DFT results

Within PBEsol, Cd₃Hg₃S₂Se₄ in No. 156 is found to have a bulk modulus B of 54 GPa. Within LDA, MgYNi2Si2 in P-3m1 is found to have a formation energy per atom of -0.71 eV atom⁻¹.